EV93 gives a Te substitutional on B (Te_B) in AgBC4N4 [No. 215] (1 in 4) a net spin moment of the cell of 1 μB and a largest spin moment on one atom of 0.296 μB.
AM05 gives a neutral vacant Ni site (Va_Ni) in Ni2H [No. 164] (27-atom cell) (remark: doubtful) a net spin moment of the cell of 1.804 μB.
PBEsol predicts that the neutral F self-interstitial (F_i) in FrRuF6 [No. 166] (24-atom cell) (remark: doubtful: the moment doesn't fit the electron count, so bands are partly filled on this k-mesh) has a net spin moment of the cell of 9.067 μB and a largest spin moment on one atom of 1.643 μB.
r2SCAN gives a Pd substitutional on Ta (Pd_Ta) in Ta2O5 [No. 65] (12.5% Pd) a net spin moment of the cell of 1 μB and a largest spin moment on one atom of 0.285 μB.
HISS gives Mn substituting for Sb in famatinite Cu3SbS4 [I-42m] (1 in 4) a net spin moment of the cell of 2.032 μB and a largest spin moment on one atom of 4.048 μB.
mBJ predicts that a Rh substitutional on Sn (Rh_Sn) in SrSnO3 [No. 74] (25% Rh) has a net spin moment of the cell of 1 μB and a largest spin moment on one atom of 0.756 μB.
r2SCAN+rVV10 predicts that a Mn substitutional on Ti (Mn_Ti) in baddeleyite TiO2 (1 in 8) has a net spin moment of the cell of 3 μB and a largest spin moment on one atom of 2.597 μB.
vdW-DF-C09 gives a P substitutional on O (P_O) in calcite CaCO3 [No. 167] (1 in 24) a net spin moment of the cell of 1 μB and a largest spin moment on one atom of 0.719 μB.
r2SCAN gives a Cd substitutional on Lu (Cd_Lu) in monoclinic fergusonite LuNbO4 (1 in 4) a net spin moment of the cell of 0.993 μB and a largest spin moment on one atom of 0.077 μB.
MS-PBEl gives a neutral vacant Mg site (Va_Mg) in Mg2ZrO4 [No. 227] (28-atom cell) a net spin moment of the cell of 2 μB and a largest spin moment on one atom of 0.376 μB.
TM gives a Pt substitutional on Al (Pt_Al) in WAlO4 [No. 12] (1 in 8) (remark: doubtful: the moment doesn't fit the electron count, so bands are partly filled on this k-mesh) a net spin moment of the cell of 0.889 μB and a largest spin moment on one atom of 0.247 μB.
r2SCAN gives a neutral Li interstitial in Li2VF6 [P42/mnm] (36-atom cell) a net spin moment of the cell of 5 μB and a largest spin moment on one atom of 1.044 μB.
r2SCAN predicts that a Ga substitutional on Ge (Ga_Ge) in Ba3GeO5 [No. 215] (1 in 4) has a net spin moment of the cell of 1 μB and a largest spin moment on one atom of 0.249 μB.
r2SCAN gives a Co substitutional on Li (Co_Li) in ferroelectric LiTaO3 [No. 161] (1 in 8) a net spin moment of the cell of 2 μB and a largest spin moment on one atom of 2.012 μB.
r2SCAN+D4 predicts that a neutral vacant Cs site (Va_Cs) in CsRbAgSb [No. 11] (32-atom cell) has a net spin moment of the cell of 1 μB and a largest spin moment on one atom of 0.080 μB.
LDA gives a Si substitutional on P (Si_P) (site 3 of 4) in Ga4Al3P7 [No. 119] (14.3% Si) (remark: doubtful) a net spin moment of the cell of 0.143 μB and a largest spin moment on one atom of 0.035 μB.
SOGGA gives Sc substituting for La in La2NiO4 [Cmce] (12.5% Sc) (remark: doubtful: the moment doesn't fit the electron count, so bands are partly filled on this k-mesh) a net spin moment of the cell of 5.088 μB and a largest spin moment on one atom of 1.317 μB.
PBEsol predicts that neutral interstitial H (H_i) in CsNbP2O8 [No. 12] (36-atom cell) (remark: doubtful) has a net spin moment of the cell of 1 μB.
AM05 predicts that a Mn substitutional on Cu (Mn_Cu) in BaCu2O2 [No. 141] (1 in 12) has a net spin moment of the cell of 4 μB and a largest spin moment on one atom of 3.815 μB.
r2SCAN+rVV10 predicts that a Sn substitutional on As (Sn_As) in ScAsS3 [No. 62] (1 in 8) has a net spin moment of the cell of 1 μB and a largest spin moment on one atom of 0.194 μB.
PBEsol gives the neutral Ga self-interstitial (Ga_i) in TiMnGaC [No. 186] (32-atom cell) (remark: doubtful) a net spin moment of the cell of 7.504 μB.
r2SCAN+rVV10 predicts that W substituting for Hf in HfO2 [P42/nmc] (25% W) has a net spin moment of the cell of 2 μB and a largest spin moment on one atom of 1.114 μB.
r2SCAN+rVV10 gives a S substitutional on F (S_F) (site 3 of 3) in Ge2SnF8 [No. 12] (1 in 24) a net spin moment of the cell of 1 μB.
HSE06 predicts that a neutral vacant Zn site (Va_Zn) (6-fold site) in MgZn3Sn2O8 [No. 44] (28-atom cell) (remark: doubtful) has a net spin moment of the cell of 2 μB.